First-principles data

TiAu2Zn6 (C2/m) was studied in r2SCAN, where its reflectivity at 450 nm equals 60 %, its reflectivity at 550 nm equals 64 %, its reflectivity at 633 nm equals 60 % and its reflectivity at 650 nm equals 60 %. Within r2SCAN, Ti6PtSe2 (P-62m) is found to have a reflectivity at 450 nm of 53 %, a reflectivity at 550 nm of 59 %, a reflectivity at 633 nm of 63 % and a reflectivity at 650 nm of 63 %. ScMoB4 (P6/mmm) was studied in r2SCAN, where its reflectivity at 450 nm equals 55 %, its reflectivity at 550 nm equals 54 %, its reflectivity at 633 nm equals 55 % and its reflectivity at 650 nm equals 56 %. LaPd9In2 (P4/mmm) was studied in r2SCAN, where its reflectivity at 450 nm equals 53 %, its reflectivity at 550 nm equals 60 %, its reflectivity at 633 nm equals 55 % and its reflectivity at 650 nm equals 55 %. CaW2B6 (Immm) was studied in r2SCAN, where its reflectivity at 450 nm equals 41 %, its reflectivity at 550 nm equals 45 %, its reflectivity at 633 nm equals 46 % and its reflectivity at 650 nm equals 47 %. Within r2SCAN, Sr4Pt2Ga3 (C2/m) is found to have a reflectivity at 450 nm of 47 %, a reflectivity at 550 nm of 56 %, a reflectivity at 633 nm of 62 % and a reflectivity at 650 nm of 62 %. PtCu4Au3 (I4/mmm) was studied in r2SCAN, where its reflectivity at 450 nm equals 54 %, its reflectivity at 550 nm equals 63 %, its reflectivity at 633 nm equals 67 % and its reflectivity at 650 nm equals 68 %. Pt6AgSn (P4/mmm) was studied in r2SCAN, where its reflectivity at 450 nm equals 59 %, its reflectivity at 550 nm equals 64 %, its reflectivity at 633 nm equals 65 % and its reflectivity at 650 nm equals 66 %. HfNi9Al2 (P4/mmm) was studied in r2SCAN, where its reflectivity at 450 nm equals 56 %, its reflectivity at 550 nm equals 65 %, its reflectivity at 633 nm equals 66 % and its reflectivity at 650 nm equals 67 %. Within r2SCAN, Sc2RuZn3 (R-3m) is found to have a reflectivity at 450 nm of 58 %, a reflectivity at 550 nm of 55 %, a reflectivity at 633 nm of 53 % and a reflectivity at 650 nm of 52 %. Within r2SCAN+rVV10, Ba2ZnBi6 (C2/m) is found to have a reflectivity at 450 nm of 60 %, a reflectivity at 550 nm of 65 %, a reflectivity at 633 nm of 66 % and a reflectivity at 650 nm of 66 %. Within r2SCAN, skutterudite CaFe4P12 is found to have a reflectivity at 450 nm of 47 %, a reflectivity at 550 nm of 45 %, a reflectivity at 633 nm of 40 % and a reflectivity at 650 nm of 40 %. Within r2SCAN, BaMg6Au4 (P-6m2) is found to have a reflectivity at 450 nm of 69 %, a reflectivity at 550 nm of 75 %, a reflectivity at 633 nm of 69 % and a reflectivity at 650 nm of 69 %. Within r2SCAN, C15 LaNi2 is found to have a reflectivity at 450 nm of 60 %, a reflectivity at 550 nm of 55 %, a reflectivity at 633 nm of 54 % and a reflectivity at 650 nm of 53 %. Within r2SCAN, MoAlB MAB phase (Cmcm) is found to have a reflectivity at 450 nm of 50 %, a reflectivity at 550 nm of 45 %, a reflectivity at 633 nm of 42 % and a reflectivity at 650 nm of 42 %. Mg3Ag4 (I4/mmm) was studied in r2SCAN, where its reflectivity at 450 nm equals 81 %, its reflectivity at 550 nm equals 74 %, its reflectivity at 633 nm equals 73 % and its reflectivity at 650 nm equals 73 %.